{"compound": "NiSeO3", "space_group": "Pnma", "system": "(100) facet, slab thickness = 11.7 Å", "method": "GGA-PBEsol", "remark": "not the ground state", "γ_surf [J/m^2]": 0.56}
{"compound": "La3AuAg3", "space_group": "Imm2", "system": "(100) surface, 7.4 Å film", "method": "vdW-DF-cx", "remark": "doubtful: it includes the strain energy of another functional's geometry", "γ_surf [J/m^2]": 1.21}
{"compound": "PbSe", "space_group": "P6_3/mmc", "system": "(11-20) facet, slab thickness = 4.2 Å", "method": "GGA-PBEsol", "γ_surf [J/m^2]": 0.27}
{"compound": "Fe2Ni5", "space_group": "C2/c", "system": "(100) surface, 10.9 Å film", "method": "HSE", "remark": "doubtful: it includes the strain energy of another functional's geometry", "γ_surf [J/m^2]": 2.10}
{"compound": "Pd3AsSe", "space_group": "C2/m", "system": "(001) facet, slab thickness = 6.4 Å", "method": "PET-OMAD-S (machine-learned potential)", "γ_surf [J/m^2]": 0.27}
{"compound": "SrPtGe3", "space_group": "I4mm", "system": "(100) facet, slab thickness = 6.7 Å", "method": "rVV10", "remark": "doubtful: it includes the strain energy of another functional's geometry", "γ_surf [J/m^2]": 0.78}
{"compound": "KNi2Sb2P2", "space_group": "Immm", "system": "(100) facet, slab thickness = 12.6 Å", "method": "GGA-PBEsol", "γ_surf [J/m^2]": 0.86}
{"compound": "YCuS2", "space_group": "Pnma", "system": "(100) facet, slab thickness = 6.6 Å", "method": "SOGGA", "remark": "doubtful: it includes the strain energy of another functional's geometry", "γ_surf [J/m^2]": 0.56}
{"compound": "YZr3", "space_group": "P6_3/mmc", "system": "(0001) facet, slab thickness = 5.2 Å", "method": "PET-OMat-S (machine-learned potential)", "γ_surf [J/m^2]": 1.11}
{"compound": "CoPd2", "space_group": "C2/m", "system": "(100) facet, slab thickness = 4.8 Å", "method": "MEAM (force field)", "γ_surf [J/m^2]": 1.91}
{"compound": "CeOBiS2", "space_group": "P4/nmm", "system": "(100) facet, slab thickness = 4.0 Å", "method": "GGA-PBEsol", "γ_surf [J/m^2]": 0.45}
{"compound": "ordered In0.5Ga0.5As", "space_group": "Pmc2_1", "system": "(010) facet, slab thickness = 7.2 Å", "method": "GGA-PBEsol", "γ_surf [J/m^2]": 0.52}
{"compound": "ZrGa2Al", "space_group": "I-4m2", "system": "(100) facet, slab thickness = 7.7 Å", "method": "HISS", "remark": "doubtful: it includes the strain energy of another functional's geometry", "γ_surf [J/m^2]": 1.75}
{"compound": "BaCrS3", "space_group": "P6_3/mmc", "system": "(10-10) facet, slab thickness = 5.7 Å", "method": "r²SCAN", "remark": "doubtful: it includes the strain energy of another functional's geometry", "γ_surf [J/m^2]": 0.30}
{"compound": "HfFeRhAl", "space_group": "F-43m", "system": "(110) facet, slab thickness = 10.8 Å", "method": "HSE", "remark": "doubtful: it includes the strain energy of another functional's geometry", "γ_surf [J/m^2]": 1.97}
{"compound": "ordered Hf0.5Zr0.5Ag", "space_group": "P4mm", "system": "(110) facet, slab thickness = 4.8 Å", "method": "GGA-PBEsol", "γ_surf [J/m^2]": 1.67}